Calculated properties

Q: What does HSE06 on r2SCAN+rVV10 geometries give for a slab model of the orthorhombic Pca21 Hf$_{0.5}$Zr$_{0.5}$O$_{2}$ (001) surface (free-standing, 6 cation layers) (polarization along the c axis, alternating Hf/Zr layers, per 26 Å² surface cell: 1 adsorbed H$_{2}$O per side, 1 H⁺ moved from the positive to the negative side) (remark: this method missed its lab check; sensitive to the arrangement of H; the k-mesh can miss a band edge)?
A: The ionization energy (IE) from the bulk VBM at the face with positive polarization charge is 7.59 eV and the bulk-referenced ionization potential of the negatively polarized surface is 6.47 eV.

Task: estimate the r2SCAN+rVV10 result for a vacuum-separated HfO$_{2}$ (110) slab containing 8 cation layers and constructed from the monoclinic structure (space group P21/c) (pristine surface) (remark: the same calculation in HSE06 missed its lab check; the k-mesh can miss a band edge).
Answer: ionisation potential from the bulk valence band maximum averaged over the two faces 6.19 eV

Task: estimate the one-shot HSE06 on r2SCAN+rVV10 orbitals and geometries result for an isolated slab with 8 metal-atom layers built from bulk P42/nmc ZrO$_{2}$ in the (100) orientation (indexed with a = 3.6 Å, b = 3.6 Å, c = 5.2 Å, coverage of 3 NH$_{3}$ per 37 Å² on each surface) (remark: this method missed its lab check; some molecules are loosely bound and turn easily; sensitive to the arrangement of H; the k-mesh can miss a band edge).
Answer: ionisation potential from the bulk valence band maximum averaged over the two faces 6.29 eV